formula  symmetry  case  functional  ΔE_f [eV atom⁻¹]
MoTa2N5  P2_1/c  non-spin-polarized  r²SCAN  -0.93
ZrMg2O3  P6_3/mmc  -  r²SCAN  -2.69
Rb5ZnGeBr3  Pmma  -  r²SCAN  -1.21
Sn2V3S6  R-3  -  r²SCAN  -0.83
Ta2Hf2MgC2  I4/mmm  -  r²SCAN  -0.60
BiScIrO6  Pnc2  -  r2SCAN+rVV10  -1.76
LaCu5Si  P-62m  -  r²SCAN  -0.19
GaGe3N5  P6_3/mmc  -  r²SCAN  -0.08
Zn3BN3  P2_13  -  r²SCAN  -0.35
ZrAu2Pt2O5  R3m  -  r²SCAN  -1.13
Ti3Co3GaGe2  P-62m  -  r²SCAN  -0.54
GeTa2O7  C2  -  r2SCAN+rVV10  -2.71
Ta4MnCo3Te8  P3m1  -  r2SCAN+rVV10  -0.34
Al2WO5  Pnnm  -  r²SCAN  -2.77
MoIn3O6  Ia-3  -  r²SCAN  -1.80
V3LaO6  C2/m  -  r2SCAN+U  -2.83
Ga3Co2  I4/mmm  -  LDA  -0.22
FeNb2O3  P4/mmm  -  r²SCAN  -1.94
ZnB4Sb3  Cmcm  -  r2SCAN+rVV10  0.26
Nb2CoPd5  P-4m2  -  r²SCAN  -0.33
WZn3O6  C2  -  r²SCAN  -1.87
Ni2Na4O3  Pmm2  -  r²SCAN  -0.87
Li2BiO5I  Pnnm  -  r2SCAN+rVV10  -1.29
BeMgTe2  I-42d  -  r2SCANh  -0.77